rev-vdW-DF2 predicts that SnZr$_{3}$Se$_{6}$Te$_{2}$ (space group P3m1, no. 156) (pressure: 4.5 GPa) has a density of states within about 0.4 eV of the Fermi level of 0.311 states/eV per atom.